DFT results

At the HSE06 level, substitutional platinum (PtSi) in diamond cubic Si (charge -1, spin 1/2, about C1 symmetry, nucleus: Si with 4 Si at 2.34 to 2.36 Å, 3.86 Å from the atom with the most spin) (remark: not the lowest state that a search found; the ground state is unsure) shows a spin-up minus spin-down electron count in the atom's Voronoi cell of 0.043 electrons, a local s-channel spin population (PAW-sphere projection) of 0.004 electrons, a Np↑ − Np↓ in the atom's PAW sphere of 0.010 electrons and a Nd↑ − Nd↓ in the atom's PAW sphere of 0.003 electrons.